First-principles data

rutile TiO2 (space group P42/mnm), W on Ti's site, charge +1, spin 1/2, about D2h symmetry, nucleus: W with 6 O at 1.91 to 1.98 Å, part of the defect and with the most spin by DD-PBE0 on HSE06 geometries (remark: transition-metal guests' couplings missed their lab check; the orbital term is left out, and may be large; the isotropic part lacks core polarization) -> ¹⁸³W anisotropic HFCC (A∥ − A_iso)/2 -26.2 MHz
4H-silicon carbide, W in an interstitial position (W_i), 4H polytype, charge +3, spin 1/2, about Cs symmetry, nucleus: W with 6 C at 1.98 to 2.48 Å and 5 Si at 2.25 to 2.50 Å, part of the defect and with the most spin by PBEsol on HSE06 geometries (remark: transition-metal guests' couplings missed their lab check; the orbital term is left out, and may be large; the isotropic part lacks core polarization) -> ¹⁸³W anisotropic HFCC (A∥ − A_iso)/2 -15.5 MHz
monoclinic IGZO (space group No. 10), W incorporated on the In sublattice neighboring a Zn monovacancy (W_In–V_Zn), Ga and Zn ordered in rows, charge +2, spin 1/2, on the In site with 6 O at a mean 2.19 Å, about C1 symmetry, nucleus: W with 7 O at 1.80 to 2.38 Å, part of the defect, 4.26 Å from the atom with the most spin by PBEsol on HSE06 geometries (remark: transition-metal guests' couplings missed their lab check; not fully relaxed; the isotropic part lacks core polarization) -> ¹⁸³W anisotropic HFCC (A∥ − A_iso)/2 -0.04 MHz
α-alumina (space group No. 167), W in an interstitial position (W_i), charge +1, spin 1/2, about Ci symmetry, nucleus: W with 6 O at 2.13 to 2.15 Å and 2 Al at 2.28 Å, part of the defect and with the most spin by DD-PBE0 on HSE06 geometries (remark: transition-metal guests' couplings missed their lab check; the orbital term is left out, and may be large; the isotropic part lacks core polarization) -> ¹⁸³W anisotropic HFCC (A∥ − A_iso)/2 21.6 MHz